Computed values

When CoNa2O4Sn in C2/m, monoclinic (-2% biaxial strain in the (001) plane) is calculated with PBE, the net magnetization is 0.4 μ_B/atom.
We ran PBE+D3(BJ) on Ga7InSSe7 in P3m1, trigonal (+2% uniaxial strain along [11-20]) and found that its volume is 25 A^3/atom.
When AgScSe2 in I41/amd, tetragonal (+1% uniaxial strain along [110]) is calculated with PBE, the calculated electronic band gap is 0.2 eV.
When a freestanding sheet of S3Se3TaW2 is calculated with PBEsol, the workfunction is 5.4 eV.